Compound	Symmetry	System	Functional	Remark	Result
Pd4Sn	Cmmm	-	vdW-DF	-	formation energy -0.22 eV per atom
HfRhP	F-43m	-	rSCAN	-	hole mass (harmonic mean over directions) 0.291 m_e
lonsdaleite Si	-	+0.5% uniaxial strain along [0001]	DFT (PBEsol)	-	energy relative to the unstrained cell 0.290 meV/atom; uniaxial stress, positive in tension 0.990 GPa
Ga4AlP2As3	R3m	-	SevenNet-0 (machine-learned potential)	-	formation energy -0.42 eV per atom
HfFeNiSi2	I-4m2	-2.4% uniaxial strain along [001]	r2SCAN meta-GGA	-	lowest optical phonon at the zone centre (negative if imaginary) 136.6 cm⁻¹
CsPbO6I	P312	-	r2SCAN meta-GGA	-	volume 19.4 Å³ per atom
WMoC2	Pmm2	-	DFT-LDA	-	volume 10.1 Å³ per atom
GaAl2N3	I4/mmm	-1.6% biaxial strain in the (001) plane	PET-OMAD-S (machine-learned potential)	-	energy relative to the unstrained cell 6.549 meV/atom; mean in-plane stress, positive in tension -7.949 GPa
Cd2Pb2S3Se	Pmm2	-	DFT (PBEsol)	doubtful	mean electronic relative permittivity 7.269; long-wavelength refractive index (mean over directions) 2.696
Y2Ag3Pt3P2	Fmm2	-	DFT (PBEsol)	-	bulk modulus 128 GPa
Sn3Si5GeC3	Cm	-3% biaxial strain in the (001) plane	PET-OMAD-S (machine-learned potential)	without LO-TO splitting	highest zone-center phonon frequency 733 cm⁻¹
ScTi2Zn6	P6/mmm	-	AM05	-	density of states within about 0.2 eV of the Fermi level 0.818 states/eV per atom
MnCo2InGa2	I4/mmm	-	r2SCAN meta-GGA	doubtful	formation energy -0.05 eV per atom
ZrPd2Zn3	P4mm	-	MACE-MPA-0 (machine-learned potential)	-	lowest optical phonon at the zone centre (negative if imaginary) 73.47 cm⁻¹
YSc2In3N6	P3m1	-	DFT (PBEsol)	-	hole mass (harmonic mean over directions) 0.410 m_e; shear modulus (Hill average) 107.8 GPa; Young's modulus (Hill average) 271.2 GPa; elastic constant C11 358.4 GPa; elastic constant C12 112.0 GPa
MgZn4Se4Te	Cm	-	r2SCAN meta-GGA	without LO-TO splitting	highest zone-center phonon frequency 293 cm⁻¹